First-principles data

We ran r2SCAN with spin–orbit coupling on AuAg<sub>2</sub>Mn [I4/mmm, No. 139] and found that its magneto-crystalline anisotropy energy density K<sub>MCA</sub> is 0.33 MJ/m³ and its magnetocrystalline anisotropy (MCA) is 0.14 meV per magnetic atom.
We ran DFT-r2SCAN on 197Au Mössbauer spectroscopy of AuPt<sub>4</sub>La<sub>2</sub>P<sub>3</sub> [P-4m2, No. 115] and found that its QS(Au) is 0.81 mm/s, its electric field gradient V<sub>zz</sub> at Au is 7.60 ×10²¹ V/m² and its η<sub>Q</sub>(Au) is 0.00.
When PtNa<sub>4</sub>O<sub>4</sub> [C2/m, No. 12] is calculated with DFT-HSE06, the calculated bandgap is 1.43 eV.
When Tl2CrCl3F [Cmmm] is calculated with r2SCAN+U+rVV10, the electron effective mass along c is 0.29 m0, the electron effective mass along a is 0.39 m0 and the conduction-band effective mass along b is 0.44 m0.
When gold(III) phosphate [C2/c, No. 15] is calculated with DFT-r2SCAN, the electric field gradient V<sub>zz</sub> at Au is -5.58 ×10²¹ V/m², the η<sub>Q</sub>(Au) is 0.86, the Au quadrupolar coupling magnitude is 73.9 MHz and the highest Au NQR frequency is 41.2 MHz.
When 193Ir Mössbauer spectroscopy of PtIr<sub>2</sub>Rh<sub>2</sub> [P-3m1, No. 164] is calculated with DFT-r2SCAN, the QS(Ir) is 0.20 mm/s, the electric field gradient V<sub>zz</sub> at Ir is 1.28 ×10²¹ V/m² and the η<sub>Q</sub>(Ir) is 0.00.
When electrons in ThCuPO [P4/nmm] is calculated with r2SCAN with spin–orbit coupling (remark: The undoped crystal's own electrons and holes change the coefficient by 10 μV/K or more up to 10²⁰ per cm³ at 300 K, up to 10²⁰ at 600 K and up to 10²⁰ at 900 K, and the second set's often at heavier doping and lower temperature too. Those values, of which some even have their sign reversed, hang on the overlap, and on giving electrons and holes the same relaxation time. r2SCAN can close a real gap), the Seebeck coefficient at 900 K and a carrier concentration of 1e+19 cm⁻³ is -1 μV/K.
When TaW on amorphous SiO2 is calculated with DFT-r2SCAN (remark: a learned potential made the glass), the work of adhesion W<sub>ad</sub> for rigid separation is 2.052 J m-2.
We ran r2SCAN with spin–orbit coupling on silver copper sulfide [Pnma, No. 62] (remark: The undoped crystal's own electrons and holes change the coefficient by 10 μV/K or more up to 10¹⁸ per cm³ at 600 K and up to 10¹⁹ at 900 K, and the second set's often at heavier doping and lower temperature too. Those values, of which some even have their sign reversed, hang on the gap, and on giving electrons and holes the same relaxation time. r2SCAN usually makes a gap too narrow) and found that its thermopower of the undoped material at 300 K assuming DOS-proportional scattering is 388 μV/K, its thermopower of the undoped material at 600 K assuming DOS-proportional scattering is 59 μV/K and its thermopower of the undoped material at 900 K assuming DOS-proportional scattering is -5 μV/K.
When OsFeRbO<sub>6</sub> [P312, No. 149] is calculated with r2SCAN with spin–orbit coupling, the Fe orbital magnetic moment (spin quantization axis along [1 0 0.24]) is 0.009 Bohr magnetons, the Os orbital magnetic moment (spin quantization axis along [1 0 0.24]) is -0.003 Bohr magnetons, the orbital magnetic moment of iron with spins along [1 0 −3] is 0.008 Bohr magnetons and the orbital magnetic moment of osmium with spins along [1 0 −3] is 0.000 Bohr magnetons.
We ran HSE06 with spin–orbit coupling on ScAgSeS [R3m, No. 160] and found that its Seebeck coefficient S<sub>a</sub> of the undoped material at 900 K is 20 μV/K and its intrinsic c-axis thermopower at 900 K is 69 μV/K.
We ran r2SCAN with spin–orbit coupling on RhMnP [Pnma, No. 62] and found that its magneto-crystalline anisotropy energy density K<sub>MCA</sub> is 0.36 MJ/m³, its magnetocrystalline anisotropy (MCA) is 0.089 meV per magnetic atom, its μ₀H_a is 0.93 T, its magnetic hardness parameter is 0.69 and its theoretical maximum energy product is 185 kJ/m³.